{"formula": "monoclinic Ca3Ga2N4", "sg": "C2/c", "case": "300 K", "xc": "r2SCAN meta-GGA", "cutoff frequency for 50% of the phonon heat transport in 100 nm grains [cm⁻¹]": 83, "cutoff frequency for 90% of the phonon heat transport in 100 nm grains [cm⁻¹]": 258}
{"formula": "monoclinic MnGaIrO6", "sg": "C2/c", "case": "300 K", "xc": "r²SCAN+U", "cutoff frequency for 50% of the phonon heat transport in 100 nm grains [cm⁻¹]": 89, "cutoff frequency for 90% of the phonon heat transport in 100 nm grains [cm⁻¹]": 240}
{"formula": "trigonal Ga2Al4O9", "sg": "P-3c1", "case": "300 K", "xc": "r2SCAN meta-GGA", "cutoff frequency for 50% of the phonon heat transport in 100 nm grains [cm⁻¹]": 122, "cutoff frequency for 90% of the phonon heat transport in 100 nm grains [cm⁻¹]": 334}
{"formula": "monoclinic Y2Ti2O7 (yttrium dititanate)", "sg": "C2/m", "case": "300 K", "xc": "r2SCAN meta-GGA", "cutoff frequency for 50% of the phonon heat transport in 100 nm grains [cm⁻¹]": 84, "cutoff frequency for 90% of the phonon heat transport in 100 nm grains [cm⁻¹]": 365}